Calculated properties

formula	system	method	remark	quadrupole coupling C_Q of ¹¹⁵In [MHz]	field-gradient asymmetry η
underdense amorphous InGaZnO<sub>4</sub> of density 5.24 g/cm³	In atom (bonded to 6 O; 3.66 Å from the defect) at interstitial H (charge -1; as H on metal; nearest metals In at 1.8 Å, In at 1.9 Å, Zn at 2.6 Å, Ga at 2.8 Å and In at 3.4 Å)	r²SCAN	such values missed their lab check, which had only other elements; a learned potential made the glass; usually not the lowest form at this charge; includes a lasting rearrangement of the glass; the sign means little, as η is near 1	-245	0.98